Simulation summary

At the transition-state theory on optB88-vdW//r2SCAN+rVV10 level, the reaction C4H12NOSi* + H* → C4H13NOSi at a full inhibitor layer of bis(dimethylamino)dimethylsilane (bound by SiMe2(NMe2)2 + H* → SiC4H12N* + C2H7N; 2.0 per nm²) on β-Si3N4(0001) with 6.0 OH/nm² and 6.0 NH/nm² (slab cell with a surface area of 1.50 nm²) (remark: r2SCAN+rVV10 missed its lab check on layers' densities and losses; the adsorbed product is no minimum; the product isn't quite the equation's; the products lie above the transition state; the slab has a lower form) shows a log10 of the net rate per site in s⁻¹ at 150 °C, ignoring competing reactions of -31.8, a log10 of the net rate per site in s⁻¹ at 250 °C, ignoring competing reactions of -21.9, a log10 of the net rate per site in s⁻¹ at 350 °C, ignoring competing reactions of -15.2 and a log10 of the net rate per site in s⁻¹ at 450 °C, ignoring competing reactions of -10.3.
According to transition-state theory on optB88-vdW//r2SCAN+rVV10, the reaction [CHO2]* + Ru(tmm)(CO)3 → [CHO2]Ru(tmm)(CO)2* + CO (Ru(tmm)(CO)3 = tricarbonyl(trimethylenemethane)ruthenium) at a full inhibitor layer of HCOOH (bound by HCOOH + OH* → CHO2* + H2O; 4.1 per nm²), less one molecule per cell, on amorphous SiO2 with 4.1×10¹⁴ OH/cm² (supercell area 1.45 nm², p_gas = 10 Pa) (remark: not checked against measurements; an unconfirmed saddle; one patch of a glass that a learned potential made; the slab has a lower form; with estimated vibrations) has a log10 of the net rate per site in s⁻¹ at 150 °C, ignoring competing reactions of -12.8, a log10 of the net rate per site in s⁻¹ at 250 °C, ignoring competing reactions of -10.7 and a log10 of the net rate per site in s⁻¹ at 350 °C, ignoring competing reactions of -9.2.
According to transition-state theory on r2SCAN+rVV10, the reaction Ru(acac)2(CO)2 → Ru(acac)2(CO)* + CO* (Ru(acac)2(CO)2 = bis(acetylacetonato)dicarbonylruthenium) at a full inhibitor layer of aniline (bound by aniline → C6H6N* + ½ H2; 1.9 per nm²) on Ru(0001) (clean surface) (supercell area 1.57 nm², p_gas = 10 Pa) (remark: not checked against measurements; the product can fall back, so it assumes a further step that takes 1 s; with estimated vibrations) has a log10 of the net rate per site in s⁻¹ at 150 °C, ignoring competing reactions of 0.6, a log10 of the net rate per site in s⁻¹ at 250 °C, ignoring competing reactions of 0.7 and a log10 of the net rate per site in s⁻¹ at 350 °C, ignoring competing reactions of 0.7.
According to transition-state theory on r2SCAN+rVV10, the reaction O-[C4H12NSi]* + MoCp2H2 → O-MoH(C5H5)2* + [C4H12NSi]H (MoCp2H2 = bis(cyclopentadienyl)dihydridomolybdenum) at a full inhibitor layer of bis(dimethylamino)dimethylsilane (bound by SiMe2(NMe2)2 + H* → SiC4H12N* + C2H7N; 1.8 per nm²) on amorphous Al2O3 with 7.2 OH per nm² (1.11 nm² cell, gas at 10 Pa) (remark: not checked against measurements; from a constrained structure, not a true saddle; one patch of a glass that a learned potential made; the separated products may be too high; the slab has a lower form; the true top may be higher; with estimated vibrations) has a log10 of the net rate per site in s⁻¹ at 150 °C, ignoring competing reactions of -28.6, a log10 of the net rate per site in s⁻¹ at 250 °C, ignoring competing reactions of -23.3 and a log10 of the net rate per site in s⁻¹ at 350 °C, ignoring competing reactions of -19.7.
At the transition-state theory on rev-vdW-DF2//r2SCAN+rVV10 level, the reaction HexSH → C6H13* + S* + H* (in which further bonds part too; HexSH = hexanethiol) on bare Mo(110) (1.12 nm² cell, gas at 10 Pa) (remark: this method missed its lab check on sticking probabilities; crowded by its periodic images; other bonds change too; with estimated vibrations) shows a log10 of the net rate per site in s⁻¹ at 150 °C, ignoring competing reactions of 3.6, a log10 of the net rate per site in s⁻¹ at 250 °C, ignoring competing reactions of 4.3, a log10 of the net rate per site in s⁻¹ at 350 °C, ignoring competing reactions of 4.3 and a log10 of the net rate per site in s⁻¹ at 450 °C, ignoring competing reactions of 4.3.
According to transition-state theory on r2SCAN+rVV10, the reaction Zr(NMe2)4 → C8H23N4Zr* + H* (by C-H scission; Zr(NMe2)4 = tetrakis(dimethylamido)zirconium) at a full inhibitor layer of acetic acid (bound by AcOH → C2H3O2* + ½ H2; 7.4 per nm²) on W(110) (clean surface) (supercell area 1.48 nm², p_gas = 10 Pa) (remark: not checked against measurements; assumes that the H is carried off; the inhibitors move aside, over an unknown barrier; with estimated vibrations) has a log10 of the net rate per site in s⁻¹ at 150 °C, ignoring competing reactions of -29.4, a log10 of the net rate per site in s⁻¹ at 250 °C, ignoring competing reactions of -25.2 and a log10 of the net rate per site in s⁻¹ at 350 °C, ignoring competing reactions of -22.2.
At the transition-state theory on HSE06-D3(BJ)//r2SCAN+rVV10 level, the reaction Hf(NMe2)4 → HfC8H24N4(H)* (in which the surface's O-H bond parts, with what it took from the surface in brackets; Hf(NMe2)4 = tetrakis(dimethylamido)hafnium) at a full inhibitor layer of (dimethylamino)trimethylsilane (bound by SiMe3(NMe2) + H* → SiC3H9* + C2H7N; 2.5 per nm²), less one molecule per cell, on amorphous HfO2 with 6.7×10¹⁴ OH/cm² (supercell area 1.19 nm², p_gas = 10 Pa) (remark: not checked against measurements; from a constrained structure, not a true saddle; one patch of a glass that a learned potential made; the product can fall back, so it assumes a further step that takes 1 s; with estimated vibrations) shows a log10 of the net rate per site in s⁻¹ at 150 °C, ignoring competing reactions of -4.6, a log10 of the net rate per site in s⁻¹ at 250 °C, ignoring competing reactions of -7.7 and a log10 of the net rate per site in s⁻¹ at 350 °C, ignoring competing reactions of -9.8.
At the transition-state theory on r2SCAN+rVV10 level, the reaction aniline → NHPh* + H* (by N-H scission) on Cu(100) (clean surface) (supercell area 1.01 nm², p_gas = 10 Pa) (remark: this method missed its lab check on sticking probabilities; assumes that the H is carried off) shows a log10 of the net rate per site in s⁻¹ at 150 °C, ignoring competing reactions of 1.0, a log10 of the net rate per site in s⁻¹ at 250 °C, ignoring competing reactions of 2.9, a log10 of the net rate per site in s⁻¹ at 350 °C, ignoring competing reactions of 2.6 and a log10 of the net rate per site in s⁻¹ at 450 °C, ignoring competing reactions of 2.2.
According to transition-state theory on optB88-vdW//r2SCAN+rVV10, the reaction Ru(dmbd)(CO)3 → Ru(CO)3* + dmbd* (Ru(dmbd)(CO)3 = tricarbonyl(2,3-dimethylbutadiene)ruthenium) at a full inhibitor layer of butanal (bound by butanal → C4H7O* + ½ H2; 5.6 per nm²), less one molecule per cell, on bare TiN(100) (1.78 nm² cell, gas at 10 Pa) (remark: not checked against measurements; from a constrained structure, not a true saddle; its electronic state is in doubt; the final products' energy is unknown; the inhibitors move aside, over an unknown barrier; with estimated vibrations) has a log10 of the net rate per site in s⁻¹ at 150 °C, ignoring competing reactions of -43.1, a log10 of the net rate per site in s⁻¹ at 250 °C, ignoring competing reactions of -35.5 and a log10 of the net rate per site in s⁻¹ at 350 °C, ignoring competing reactions of -30.3.